First-principles data

crystal & system & functional & remark & mean Born effective charge of Si along a [e] & mean Born effective charge of Si along b [e] & mean Born effective charge of Si along c [e] & mean Born effective charge of Ti along a [e] & mean Born effective charge of Ti along b [e] & mean Born effective charge of Ti along c [e] \\
\hline
a (001) superlattice of anatase TiO2 and SiO2 & 1 and 1 cation planes in turn, stress-free, space group I-4m2, the ideal anatase cell's axes a ≤ b & PBEsol on r2SCAN+rVV10 geometries & not checked against measurements & 3.92 & 3.92 & 4.19 & 5.58 & 5.58 & 4.65 \\
anatase-type TiO$_{2}$ with Si occupying 3 of the Ti sites in 8 formula units & one quasi-random cell, stress-free, space group P2, the ideal anatase cell's axes a ≤ b & PBEsol on r2SCAN+rVV10 geometries & not checked against measurements & 4.84 & 4.84 & 4.31 & 5.56 & 5.56 & 5.36 \\